Calculated properties

Within r2SCAN+rVV10//rev-vdW-DF2, Rh(acac)(CO)2* → Rh(CH3C(O)CHC(CH2)O)(CO)2* + H* on Rh(211) with 5.6 preadsorbed CH3 per nm² (1.78 nm² cell, acac: acetylacetonate) (remark: the same calculation in rev-vdW-DF2 missed its lab check on clean surfaces' barriers; the slab's lower magnetic state isn't used; it binds differently on the clean surface) is found to have a ΔE_TS relative to the clean surface (gas-phase reference for both) of 1.77 eV. the reaction Ir(hfac)(CO)2* → Ir(CO)2* + hfac* on Ir(211) precovered with 7.7 NH per nm² (1.82 nm² cell, hfac: hexafluoroacetylacetonate) was studied in RPBE//rev-vdW-DF2 (remark: the barrier may be far too high, as the path may not begin at the reactant's lowest pose; DFT didn't follow the whole path; it binds differently on the clean surface), where its ΔE_TS relative to the clean surface (gas-phase reference for both) equals 2.47 eV. the reaction Ru(acac)2(CO)2* → Ru(acac)(CO)2* + acac* on Ru(0001) precovered with 15.7 Zn per nm² (1.59 nm² cell, acac: acetylacetonate) was studied in RPBE//rev-vdW-DF2 (remark: DFT didn't follow the whole path; it binds differently on the clean surface; the clean surface's value is doubtful), where its ΔE_TS relative to the clean surface (gas-phase reference for both) equals 0.91 eV. Within r2SCAN+rVV10//rev-vdW-DF2, N2O* → NO* + N* on Mo(110) precovered with 10.7 CO/nm² (surface cell area 1.12 nm²) (remark: the same calculation in rev-vdW-DF2 missed its lab check on clean surfaces' barriers; the barrier may be too high, as the path starts above the reactants' lowest state; the clean surface's value is doubtful) is found to have a ΔE_TS relative to the clean surface (gas-phase reference for both) of 1.74 eV.